| formula | symmetry | functional | remark | highest zone-center phonon frequency [cm-1] |
|---|---|---|---|---|
| TaIrAl | I4mm | PBEsol | without LO-TO splitting | 353 |